Computed values

1. hydrogen ingress at the (100) face of rhodium, 1.7 H atoms per nm², from the lowest-energy site up to 2.15 Å below the surface to the lowest-energy site 2.15–4.3 Å below it, without tunneling: BEEF-vdW + harmonic transition-state theory on rescaled rev-vdW-DF2 geometries and vibrations base-10 logarithm of the rate constant in s⁻¹ at 200 °C 8.2, base-10 logarithm of the rate constant in s⁻¹ at 300 °C 9.0, base-10 logarithm of the rate constant in s⁻¹ at 400 °C 9.5